1. Hf3Fe4In in R-3m: GGA-PBEsol mean density of states in a window of roughly ±0.2 eV centred on E$_F$ 1.057 states/eV per atom
2. NiS$_6$Ti$_3$ in R-3, +3% [1-100] uniaxial strain: MS1 mean density of states in a window of roughly ±0.2 eV centred on E$_F$ 0.365 states/eV per atom
3. ZnAuSb in P63mc: LDA mean density of states in a window of roughly ±0.2 eV centred on E$_F$ 0.385 states/eV per atom
4. BiHg$_2$InSr in C2/m: HSE (remark: doubtful) mean density of states in a window of roughly ±0.2 eV centred on E$_F$ 0.125 states/eV per atom